At the LDA level, L11 NiCu in R-3m (at 6 GPa) shows an electronic DOS g(E<sub>F</sub>) of 0.745 states/eV per atom and a Fermi velocity averaged over the Fermi surface of 4.022 10⁵ m/s.
According to WC, TiNbGeSi3 in C2 has an electronic DOS g(E<sub>F</sub>) of 0.257 states/eV per atom.
According to PBE+D3(BJ), PdPbBi in I4mm (+1.5% biaxial strain in the (001) plane, other dimensions held) has an electronic DOS g(E<sub>F</sub>) of 0.439 states/eV per atom, a Fermi velocity averaged over the Fermi surface of 8.437 10⁵ m/s, an E(ε) − E(0) of 4.851 meV per atom and an average in-plane stress (tensile positive) of 2.072 GPa.
At the r²SCAN level, TaMoCN in Cm, No. 8 (using the TaNbCN cell parameters) shows an electronic DOS g(E<sub>F</sub>) of 0.123 states/eV per atom.